First-principles data

Q: What does r2SCAN give for a Zn atom (bonded to 4 O; 3.81 Å from the defect) at an O vacancy holding one H (charge +1; as H on metal; the missing O was bonded to 1 In, 2 Ga and 1 Zn; nearest metals Ga at 1.8 Å, Zn at 2.0 Å, Ga at 2.3 Å, In at 2.6 Å and In at 3.3 Å) in amorphous indium gallium zinc oxide with an atomic ratio of In:Ga:Zn = 2:1:3 (remark: not checked against measurements; a learned potential made the glass; without the cell's charged background, about 0.2 eV higher per unit of positive charge; with the core hole its sign may differ)?
A: The initial-state Zn 1s binding-energy shift (relative to its element's mean in the defect-free film) is -0.21 eV and the initial-state Zn 1s binding-energy shift (relative to the same atom without the defect) is -0.02 eV.

Q: What does r2SCAN give for a Zn atom (bonded to 4 O; 2.53 Å from the defect) at an O vacancy (charge +2; the missing O was bonded to 1 In, 2 Ga and 1 Zn; nearest metals In at 2.4 Å, Ga at 2.5 Å, Zn at 2.5 Å, Ga at 2.7 Å and Ga at 3.3 Å) in amorphous InGaZnO4 of low density (5.53 g/cm³) (remark: not checked against measurements; a learned potential made the glass; without the cell's charged background, about 0.2 eV higher per unit of positive charge; with the core hole its sign may differ)?
A: The initial-state Zn 1s binding-energy shift (relative to its element's mean in the defect-free film) is 0.46 eV and the initial-state Zn 1s binding-energy shift (relative to the same atom without the defect) is 0.24 eV.

Task: estimate the r2SCAN result for a Zn atom (bonded to 3 O and 1 H; to 4 O without the defect; 1.83 Å from the defect) at an O vacancy holding one H (charge +1; as H on metal; the missing O was bonded to 4 Zn; nearest metals Zn at 1.8 Å, Zn at 1.9 Å, Zn at 1.9 Å, Zn at 2.7 Å and Ga at 3.8 Å) in amorphous Ga-Zn oxide (Ga:Zn = 1:5) (remark: not checked against measurements; a learned potential made the glass; without the cell's charged background, about 0.2 eV higher per unit of positive charge; with the core hole its sign may differ).
Answer: initial-state Zn 1s binding-energy shift (relative to its element's mean in the defect-free film) 1.23 eV and initial-state Zn 1s binding-energy shift (relative to the same atom without the defect) 0.96 eV

Q: What does r2SCAN give for a Zn atom (bonded to 5 O; 3.27 Å from the defect) at an O vacancy holding one H (charge -1; as H on metal; the missing O was bonded to 2 Ga and 1 Zn; nearest metals In at 1.8 Å, Zn at 2.1 Å, Ga at 2.7 Å, In at 3.0 Å and Ga at 3.1 Å) in amorphous In-Ga-Zn oxide (In:Ga:Zn = 1:1:2) (remark: not checked against measurements; a learned potential made the glass; it may ionize in a larger cell; metals trap two of the electrons, and in HSE06 such forms are almost never as stable as charge +1; without the cell's charged background, about 0.2 eV higher per unit of positive charge; with the core hole its sign may differ)?
A: The initial-state Zn 1s binding-energy shift (relative to its element's mean in the defect-free film) is -0.12 eV and the initial-state Zn 1s binding-energy shift (relative to the same atom without the defect) is 0.11 eV.

Q: What does r2SCAN give for a Zn atom (neighbours O at 1.92, 1.96, 1.97 and 2.08 Å; nearest metal In at 2.89 Å; 2.33 Å from the defect) at interstitial H (charge +1; as a hydroxyl; nearest metals Zn at 2.3 Å, Zn at 2.4 Å, Zn at 2.5 Å, Zn at 2.6 Å and In at 2.7 Å) in amorphous indium gallium zinc oxide with an atomic ratio of In:Ga:Zn = 1:1:4 (remark: not checked against measurements; a learned potential made the glass; without the cell's charged background, about 0.2 eV higher per unit of positive charge; with the core hole its sign may differ)?
A: The initial-state Zn 1s binding-energy shift (relative to its element's mean in the defect-free film) is 0.16 eV and the initial-state Zn 1s binding-energy shift (relative to the same atom without the defect) is 0.47 eV.

Q: What does r2SCAN give for a Zn atom (neighbours O at 1.98, 2.07 and 2.14 Å; H at 1.86 Å; nearest metal Ga at 2.50 Å; 1.41 Å from the defect) at an O vacancy holding one H (charge -1; as H on metal; the missing O was bonded to 1 In, 1 Ga and 2 Zn; nearest metals Zn at 1.4 Å, Ga at 1.6 Å, Zn at 2.3 Å, In at 2.4 Å and Ga at 3.4 Å) in amorphous In-Ga-Zn oxide (In:Ga:Zn = 1:3:2) (remark: not checked against measurements; a learned potential made the glass; it may ionize in a larger cell; metals trap two of the electrons, and in HSE06 such forms are almost never as stable as charge +1; without the cell's charged background, about 0.2 eV higher per unit of positive charge; with the core hole its sign may differ)?
A: The initial-state Zn 1s binding-energy shift (relative to its element's mean in the defect-free film) is 0.40 eV and the initial-state Zn 1s binding-energy shift (relative to the same atom without the defect) is 0.62 eV.

Task: estimate the r2SCAN result for a Zn atom (bonded to 4 O; 2.84 Å from the defect) at interstitial H (charge -1; as a hydroxyl; nearest metals Zn at 2.5 Å, Ga at 2.5 Å, In at 2.8 Å, Zn at 2.8 Å and In at 3.0 Å) in amorphous In-Ga-Zn oxide (In:Ga:Zn = 2:2:1) (remark: not checked against measurements; a learned potential made the glass; metals trap two of the electrons, and in HSE06 such forms are almost never as stable as charge +1; without the cell's charged background, about 0.2 eV higher per unit of positive charge; with the core hole its sign may differ).
Answer: initial-state Zn 1s binding-energy shift (relative to its element's mean in the defect-free film) 0.62 eV and initial-state Zn 1s binding-energy shift (relative to the same atom without the defect) 0.21 eV

Task: estimate the r2SCAN result for a Zn atom (bonded to 3 O; to 4 O without the defect; 2.28 Å from the defect) at an O vacancy holding one H (charge -1; as H on metal; the missing O was bonded to 1 In and 3 Zn; nearest metals In at 1.9 Å, Zn at 1.9 Å, Zn at 2.3 Å, Zn at 2.4 Å and Zn at 3.6 Å) in amorphous indium-zinc oxide (1:2 In:Zn) (remark: not checked against measurements; a learned potential made the glass; it may ionize in a larger cell; metals trap two of the electrons, and in HSE06 such forms are almost never as stable as charge +1; without the cell's charged background, about 0.2 eV higher per unit of positive charge; with the core hole its sign may differ).
Answer: initial-state Zn 1s binding-energy shift (relative to its element's mean in the defect-free film) 0.08 eV and initial-state Zn 1s binding-energy shift (relative to the same atom without the defect) 0.17 eV

Task: estimate the r2SCAN result for a Zn atom (bonded to 4 O; 3.40 Å from the defect) at an O vacancy holding one H (charge -1; as H on metal; the missing O was bonded to 1 In and 3 Zn; nearest metals Zn at 1.8 Å, Zn at 2.2 Å, In at 2.3 Å, Zn at 2.5 Å and Zn at 3.1 Å) in amorphous indium-zinc oxide (1:5 In:Zn) (remark: not checked against measurements; a learned potential made the glass; it may ionize in a larger cell; metals trap two of the electrons, and in HSE06 such forms are almost never as stable as charge +1; without the cell's charged background, about 0.2 eV higher per unit of positive charge; with the core hole its sign may differ).
Answer: initial-state Zn 1s binding-energy shift (relative to its element's mean in the defect-free film) -0.45 eV and initial-state Zn 1s binding-energy shift (relative to the same atom without the defect) -0.18 eV

Task: estimate the r2SCAN result for a Zn atom (with a share of the trapped electrons; neighbours O at 1.88 and 1.94 Å; nearest metal In at 2.60 Å; 4.47 Å from the defect) at interstitial H (charge -1; as a hydroxyl; nearest metals Zn at 2.5 Å, In at 2.8 Å, In at 2.8 Å, Ga at 3.0 Å and Ga at 3.1 Å) in amorphous In-Ga-Zn oxide (In:Ga:Zn = 4:1:1) (remark: not checked against measurements; a learned potential made the glass; it may ionize in a larger cell; metals trap two of the electrons, and in HSE06 such forms are almost never as stable as charge +1; without the cell's charged background, about 0.2 eV higher per unit of positive charge; with the core hole its sign may differ).
Answer: initial-state Zn 1s binding-energy shift (relative to its element's mean in the defect-free film) 0.79 eV and initial-state Zn 1s binding-energy shift (relative to the same atom without the defect) 1.03 eV

Q: What does r2SCAN give for a Zn atom (bonded to 5 O; 3.91 Å from the defect) at an O vacancy holding one H (charge +1; as H on metal; the missing O was bonded to 2 In and 2 Zn; nearest metals Zn at 1.7 Å, In at 2.5 Å, In at 2.7 Å, Zn at 2.8 Å and Ga at 3.1 Å) in amorphous indium gallium zinc oxide with an atomic ratio of In:Ga:Zn = 5:1:3 (remark: not checked against measurements; a learned potential made the glass; includes a lasting rearrangement of the glass; without the cell's charged background, about 0.2 eV higher per unit of positive charge; with the core hole its sign may differ)?
A: The initial-state Zn 1s binding-energy shift (relative to its element's mean in the defect-free film) is -0.06 eV and the initial-state Zn 1s binding-energy shift (relative to the same atom without the defect) is 0.26 eV.

Task: estimate the r2SCAN result for a Zn atom (bonded to 4 O; 3.73 Å from the defect) at an O vacancy holding one H (charge -1; as H on metal; the missing O was bonded to 3 In and 1 Ga; nearest metals Ga at 1.6 Å, In at 2.2 Å, In at 2.4 Å, In at 2.5 Å and Ga at 3.4 Å) in amorphous indium gallium zinc oxide with an atomic ratio of In:Ga:Zn = 2:1:2 (remark: not checked against measurements; a learned potential made the glass; the structure isn't a minimum in HSE06; it may ionize in a larger cell; metals trap two of the electrons, and in HSE06 such forms are almost never as stable as charge +1; without the cell's charged background, about 0.2 eV higher per unit of positive charge; with the core hole its sign may differ).
Answer: initial-state Zn 1s binding-energy shift (relative to its element's mean in the defect-free film) 0.00 eV and initial-state Zn 1s binding-energy shift (relative to the same atom without the defect) 0.04 eV

Task: estimate the r2SCAN result for a Zn atom (bonded to 4 O; 3.55 Å from the defect) at an O vacancy (charge +2; the missing O was bonded to 1 Ga and 3 Zn; nearest metals Ga at 2.1 Å, Zn at 2.2 Å, Zn at 2.2 Å, Zn at 2.2 Å and Ga at 3.0 Å) in amorphous Ga-Zn oxide (Ga:Zn = 1:1) (remark: not checked against measurements; a learned potential made the glass; includes a lasting rearrangement of the glass; without the cell's charged background, about 0.2 eV higher per unit of positive charge; with the core hole its sign may differ).
Answer: initial-state Zn 1s binding-energy shift (relative to its element's mean in the defect-free film) 0.34 eV and initial-state Zn 1s binding-energy shift (relative to the same atom without the defect) -0.08 eV

Task: estimate the r2SCAN result for a Zn atom (bonded to 5 O; 3.77 Å from the defect) at interstitial H (charge -1; as H on metal; nearest metals Ga at 1.6 Å, Zn at 2.5 Å, Ga at 2.7 Å, In at 2.9 Å and In at 3.3 Å) in amorphous indium gallium zinc oxide with an atomic ratio of In:Ga:Zn = 1:4:1 (remark: not checked against measurements; a learned potential made the glass; usually not the lowest form at this charge; without the cell's charged background, about 0.2 eV higher per unit of positive charge; with the core hole its sign may differ).
Answer: initial-state Zn 1s binding-energy shift (relative to its element's mean in the defect-free film) 0.03 eV and initial-state Zn 1s binding-energy shift (relative to the same atom without the defect) -0.60 eV

Task: estimate the r2SCAN result for a Zn atom (bonded to 4 O; 3.13 Å from the defect) at an O vacancy holding one H (charge +1; as H on metal; the missing O was bonded to 4 In; nearest metals In at 2.1 Å, In at 2.2 Å, In at 2.8 Å, Zn at 3.2 Å and In at 3.2 Å) in amorphous indium-zinc oxide (1:1 In:Zn) (remark: not checked against measurements; a learned potential made the glass; includes a lasting rearrangement of the glass; without the cell's charged background, about 0.2 eV higher per unit of positive charge; with the core hole its sign may differ).
Answer: initial-state Zn 1s binding-energy shift (relative to its element's mean in the defect-free film) 0.15 eV and initial-state Zn 1s binding-energy shift (relative to the same atom without the defect) 0.21 eV

Task: estimate the r2SCAN result for a Zn atom (bonded to 4 O; to 5 O without the defect; 2.88 Å from the defect) at interstitial H (charge -1; as H on metal; nearest metals Zn at 1.6 Å, Zn at 1.7 Å, Ga at 2.3 Å, Zn at 2.9 Å and Zn at 3.0 Å) in amorphous In-Ga-Zn oxide (In:Ga:Zn = 1:3:6) (remark: not checked against measurements; a learned potential made the glass; usually not the lowest form at this charge; without the cell's charged background, about 0.2 eV higher per unit of positive charge; with the core hole its sign may differ).
Answer: initial-state Zn 1s binding-energy shift (relative to its element's mean in the defect-free film) -0.22 eV and initial-state Zn 1s binding-energy shift (relative to the same atom without the defect) 0.32 eV